compound, symmetry, case, theory, result
GaAlO₃, "R3m, #160", "sheet, 2L", rev-vdW-DF2, mean distance to the nearest neighbour 1.835 Å; height between the outermost atoms 11.35 Å; mean spacing of the layers 6.933 Å
W2MoTaN4, P3m1, "(11-20) surface, 5.8 Å film", PBE, mean distance to the nearest neighbour 2.072 Å; distance between the film's outermost nuclei 4.260 Å; shortest distance between two atoms 2.051 Å
ordered Al₀.₅Ga₀.₅P, "Pmmn, #59", "(001)-oriented surface, 14.4 Å thick", PBEsol, mean distance to the nearest neighbour 2.477 Å; distance between the film's outermost nuclei 12.62 Å; shortest distance between two atoms 2.445 Å
In2SeS, Pmn21, "(100) surface, 4.1 Å film", PBE, mean distance to the nearest neighbour 2.556 Å; distance between the film's outermost nuclei 3.208 Å; shortest distance between two atoms 2.488 Å
Mg₃Li₂Au, "P-3m1, #164", "(10-10)-oriented surface, 4.0 Å thick", PBEsol, mean distance to the nearest neighbour 2.794 Å; distance between the film's outermost nuclei 3.573 Å; shortest distance between two atoms 2.778 Å
molybdenum tetraboride, "Immm, #71", "(110)-oriented surface, 10.1 Å thick", PBEsol, mean distance to the nearest neighbour 1.830 Å; distance between the film's outermost nuclei 8.167 Å; shortest distance between two atoms 1.675 Å
Ga₂AlP₂As, "P3m1, #156", "(11-20)-oriented surface, 3.9 Å thick", PBEsol, mean distance to the nearest neighbour 2.312 Å; distance between the film's outermost nuclei 2.597 Å; shortest distance between two atoms 2.285 Å
ordered PtGe₀.₅Si₀.₅, "P2₁/m, #11", "(010)-oriented surface, 7.3 Å thick", PBEsol, mean distance to the nearest neighbour 2.394 Å; distance between the film's outermost nuclei 5.874 Å; shortest distance between two atoms 2.347 Å
2H-copper indium oxide, "P6₃/mmc, #194", "(11-20)-oriented surface, 8.2 Å thick", LDA, mean distance to the nearest neighbour 1.874 Å; distance between the film's outermost nuclei 6.503 Å; shortest distance between two atoms 1.788 Å
MnAu₄, "I4/m, #87", "(110)-oriented surface, 4.6 Å thick", PBEsol, mean distance to the nearest neighbour 2.684 Å; distance between the film's outermost nuclei 3.232 Å; shortest distance between two atoms 2.654 Å
CsRbPt3S4, Fmm2, "(110) surface, 11.0 Å film", PBEsol, mean distance to the nearest neighbour 2.537 Å; distance between the film's outermost nuclei 8.970 Å; shortest distance between two atoms 2.256 Å
AgInGe₂O₆, "R-3, #148", "(11-20)-oriented surface, 10.4 Å thick", PBEsol, mean distance to the nearest neighbour 1.894 Å; distance between the film's outermost nuclei 10.09 Å; shortest distance between two atoms 1.720 Å
aluminum, -, "(110) film, roughly 10 Å in thickness, outermost Al sites occupied by Cu", PBEsol, mean distance to the nearest neighbour 2.493 Å; height between the outermost atoms 7.457 Å; distance from a replaced site to the nearest atom of the rest of the film 2.384 Å
NbMoS4, Cm, "sheet, 1 layer", PBE+D3(BJ), mean distance to the nearest neighbour 2.422 Å; height between the outermost atoms 3.135 Å; lattice constant a 3.245 Å; lattice constant b 5.624 Å
LiNbO3-type magnesium metasilicate, -, "(11-20)-oriented surface, 7.3 Å thick", PBE, mean distance to the nearest neighbour 1.732 Å; distance between the film's outermost nuclei 6.904 Å; shortest distance between two atoms 1.607 Å
Ba2CuO3, Immm, "(001) surface, 19.4 Å film", PBEsol, mean distance to the nearest neighbour 2.183 Å; distance between the film's outermost nuclei 16.77 Å; shortest distance between two atoms 1.890 Å
ordered Cd₀.₆Hg₀.₂Zn₀.₂Te, "Cm, #8", "(010)-oriented surface, 6.8 Å thick", PBEsol, mean distance to the nearest neighbour 2.703 Å; distance between the film's outermost nuclei 4.990 Å; shortest distance between two atoms 2.573 Å
ZrTi2Se6, -, sheet, PBE, mean distance to the nearest neighbour 2.592 Å; height between the outermost atoms 3.122 Å; lattice constant a 6.284 Å; mean distance from Ti to its 6 nearest neighbours 2.581 Å; mean distance from Zr to its 6 nearest neighbours 2.678 Å
W₂MoSi₆, "C222, #21", "(001)-oriented surface, 6.6 Å thick", r²SCAN, mean distance to the nearest neighbour 2.512 Å; distance between the film's outermost nuclei 4.494 Å; shortest distance between two atoms 2.443 Å
Hg2SiO4, Fddd, "sheet, 2 layers", PBE+D3(BJ), mean distance to the nearest neighbour 1.753 Å; height between the outermost atoms 5.012 Å; mean spacing of the layers 3.109 Å
CoGe, Pm-3m, "(110) surface, 8.2 Å film", PBEsol, mean distance to the nearest neighbour 2.410 Å; distance between the film's outermost nuclei 6.384 Å; shortest distance between two atoms 2.334 Å
TiMoSi₄, "F222, #22", "(110)-oriented surface, 8.2 Å thick", PBE, mean distance to the nearest neighbour 2.490 Å; distance between the film's outermost nuclei 7.334 Å; shortest distance between two atoms 2.426 Å
B2NAs, C2/m, "(010) surface, 6.6 Å film", PBEsol, mean distance to the nearest neighbour 1.602 Å; distance between the film's outermost nuclei 6.045 Å; shortest distance between two atoms 1.429 Å
In4NPAs2, Cm, "(010) surface, 10.3 Å film", PBE, mean distance to the nearest neighbour 2.385 Å; distance between the film's outermost nuclei 9.145 Å; shortest distance between two atoms 2.098 Å